With PBEsol, we obtain for Mn substituting for Cu (Mn_Cu) (site 2 of 2) in Cu₂CdSiSe₄ [I-4] (12.5% Mn) an a-axis length of 5.627 angstrom, a lattice parameter c of 11.30 angstrom, a mean distance between the dopant and its 4 nearest neighbours of 2.449 angstrom and a per-atom volume change ΔV/V_0 of 1.261 %. Calculations on the (10-10) face of GaN (5.6 Å film) with LDA yield an ionization potential (IP) of 6.0 eV. Measurements on GaN (P63mc) find an ionisation energy of 7.5 eV (p-type; sum of electron affinity and band gap). Calculations on the (001) surface of TaW2 [Fmmm] (13.5 Å film) with PET-OMat-S (machine-learned potential) yield a surface energy of 3.2 J/m^2. Calculations on a neutral Cs vacancy in CsKTeCl6 [F-43m] (36-atom cell) with LDA yield a highest spin moment of any atom of 0.040 μ_B.